Computed values

compound; case; functional; remark; solute binding energy relative to a substitutional site in bulk Al3Sc, negative if bound [eV]
Sc-site S at the Σ11 (113) symmetric grain boundary ([1-10] tilt axis) of L12-type Al3Sc; Sc substitutional site, 0.8 Å off the boundary plane, 1 solute/1.11 nm²; r2SCAN; "not checked against measurements; the solute relaxes over 1 Å off that site"; -1.66